First-principles data

compound, theory, remark, result
amorphous In₀.₁₇Ge₀.₄Te₀.₄₃, r2SCAN+rVV10, a learned potential made the glass, mass per unit volume 5.750 g/cm3; Young's modulus E 36.7 GPa; mean coordination 3.38; average nearest-neighbor bond length 2.752 Å; formation energy per atom (E_form) -0.0353 eV/atom
amorphous As36Se64, r2SCAN+rVV10, a learned potential made the glass, mass per unit volume 4.374 g/cm3; Young's modulus E 13.6 GPa; mean coordination 2.36; average nearest-neighbor bond length 2.419 Å; formation energy per atom (E_form) -0.0271 eV/atom
amorphous Sn₀.₆₇Ga₀.₁₉Zn₀.₁₄O₁.₇₆₅, r2SCAN+rVV10, a learned potential made the glass, mass per unit volume 6.359 g/cm3; Young's modulus E 128 GPa; ⟨CN_cation⟩ 5.50; average nearest-neighbor bond length 2.034 Å; formation energy per atom (E_form) -1.78 eV/atom
amorphous Si83Al10Ba7 oxynitride with 65% N, r2SCAN+rVV10, a learned potential made the glass, mass per unit volume 3.169 g/cm3; Young's modulus E 170 GPa; ⟨CN_cation⟩ 4.28; average nearest-neighbor bond length 1.886 Å; formation energy per atom (E_form) -1.73 eV/atom
amorphous Si58Al33Ca9 oxide, r2SCAN+rVV10, a learned potential made the glass, mass per unit volume 2.531 g/cm3; Young's modulus E 78.9 GPa; ⟨CN_cation⟩ 4.24; average nearest-neighbor bond length 1.771 Å; formation energy per atom (E_form) -3.06 eV/atom
amorphous Al55Lu30Si9Hf6 oxide, r2SCAN+rVV10, a learned potential made the glass, mass per unit volume 5.529 g/cm3; Young's modulus E 118 GPa; ⟨CN_cation⟩ 4.97; average nearest-neighbor bond length 1.966 Å; formation energy per atom (E_form) -3.40 eV/atom
amorphous Ge₀.₁₇Si₀.₄₂Se₀.₄₁, r2SCAN+rVV10, a learned potential made the glass, mass per unit volume 3.698 g/cm3; Young's modulus E 44.5 GPa; mean coordination 3.17; average nearest-neighbor bond length 2.366 Å; formation energy per atom (E_form) -0.132 eV/atom
amorphous Ni₀.₈₄P₀.₀₆N₀.₁, r²SCAN, a learned potential made the glass, mass per unit volume 8.300 g/cm3; mean coordination 11.4; average nearest-neighbor bond length 2.440 Å; formation energy per atom (E_form) 0.0455 eV/atom
amorphous Al62Ge20Si18 oxide, r2SCAN+rVV10, a learned potential made the glass, mass per unit volume 3.360 g/cm3; Young's modulus E 128 GPa; ⟨CN_cation⟩ 4.48; average nearest-neighbor bond length 1.781 Å; formation energy per atom (E_form) -2.82 eV/atom
amorphous Hf₀.₃₈Zr₀.₂₉La₀.₂₁Al₀.₁₂O₁.₈₃₅, r2SCAN+rVV10, a learned potential made the glass, mass per unit volume 6.904 g/cm3; Young's modulus E 119 GPa; ⟨CN_cation⟩ 6.30; average nearest-neighbor bond length 2.184 Å; formation energy per atom (E_form) -3.67 eV/atom
amorphous Ta76Sc24 oxide, r2SCAN+rVV10, a learned potential made the glass, mass per unit volume 7.204 g/cm3; Young's modulus E 101 GPa; ⟨CN_cation⟩ 5.91; average nearest-neighbor bond length 2.011 Å; formation energy per atom (E_form) -3.18 eV/atom
amorphous Si₀.₆₂Ca₀.₃₈O₁.₆₂, r2SCAN+rVV10, a learned potential made the glass, mass per unit volume 2.703 g/cm3; Young's modulus E 70.1 GPa; ⟨CN_cation⟩ 4.84; average nearest-neighbor bond length 2.007 Å; formation energy per atom (E_form) -3.14 eV/atom
amorphous Si70La16Al14 oxide, a learned potential, -, density (d) 2.953 g/cm3; atomic number density 67.37 atoms/nm³; ⟨CN_cation⟩ 4.48
amorphous Ge21Se55Te24, r2SCAN+rVV10, a learned potential made the glass, mass per unit volume 4.594 g/cm3; Young's modulus E 13.8 GPa; mean coordination 2.45; average nearest-neighbor bond length 2.467 Å; formation energy per atom (E_form) -0.0928 eV/atom
amorphous Si₀.₆Li₀.₂P₀.₂O₁.₈, r2SCAN+rVV10, a learned potential made the glass, mass per unit volume 2.311 g/cm3; Young's modulus E 61.9 GPa; ⟨CN_cation⟩ 3.96; average nearest-neighbor bond length 1.671 Å; formation energy per atom (E_form) -2.75 eV/atom
amorphous Ti₀.₆Bi₀.₄O₁.₈, r2SCAN+rVV10, a learned potential made the glass, mass per unit volume 6.184 g/cm3; Young's modulus E 84.4 GPa; ⟨CN_cation⟩ 5.68; average nearest-neighbor bond length 2.107 Å; formation energy per atom (E_form) -2.62 eV/atom
amorphous Ta₀.₅₈Zn₀.₃₁Ti₀.₁₁O₁.₉₈, r2SCAN+rVV10, a learned potential made the glass, mass per unit volume 7.007 g/cm3; Young's modulus E 91.5 GPa; ⟨CN_cation⟩ 5.28; average nearest-neighbor bond length 1.967 Å; formation energy per atom (E_form) -2.76 eV/atom
amorphous Hf₀.₇₆Ta₀.₂₄O₂.₁₂, r2SCAN+rVV10, a learned potential made the glass, mass per unit volume 9.107 g/cm3; Young's modulus E 147 GPa; ⟨CN_cation⟩ 6.36; average nearest-neighbor bond length 2.085 Å; formation energy per atom (E_form) -3.54 eV/atom
amorphous La73Ba17Hf10 oxide, r2SCAN+rVV10, a learned potential made the glass, mass per unit volume 6.311 g/cm3; Young's modulus E 72.2 GPa; ⟨CN_cation⟩ 6.27; average nearest-neighbor bond length 2.473 Å; formation energy per atom (E_form) -3.56 eV/atom
amorphous Zr₀.₆₃Hf₀.₂La₀.₁₇O₁.₉₁₅, r2SCAN+rVV10, a learned potential made the glass, mass per unit volume 6.396 g/cm3; Young's modulus E 129 GPa; ⟨CN_cation⟩ 6.58; average nearest-neighbor bond length 2.200 Å; formation energy per atom (E_form) -3.71 eV/atom
amorphous Co₀.₉P₀.₁, r²SCAN, a learned potential made the glass, mass per unit volume 8.519 g/cm3; mean coordination 12.4; average nearest-neighbor bond length 2.491 Å; formation energy per atom (E_form) 0.00898 eV/atom
amorphous Ge₀.₄₄Sb₀.₂₂Se₀.₃₄, r2SCAN+rVV10, a learned potential made the glass, mass per unit volume 5.179 g/cm3; Young's modulus E 35.1 GPa; mean coordination 3.15; average nearest-neighbor bond length 2.567 Å; formation energy per atom (E_form) -0.0191 eV/atom
amorphous Al₀.₄₈Zr₀.₃Hf₀.₂₂O₁.₇₆, r2SCAN+rVV10, a learned potential made the glass, mass per unit volume 5.546 g/cm3; Young's modulus E 146 GPa; ⟨CN_cation⟩ 5.58; average nearest-neighbor bond length 1.996 Å; formation energy per atom (E_form) -3.46 eV/atom
"amorphous HfYOxNy (Hf:Y = 86:14, O:N = 50:50)", r2SCAN+rVV10, a learned potential made the glass, mass per unit volume 9.346 g/cm3; Young's modulus E 160 GPa; ⟨CN_cation⟩ 5.86; average nearest-neighbor bond length 2.162 Å; formation energy per atom (E_form) -2.71 eV/atom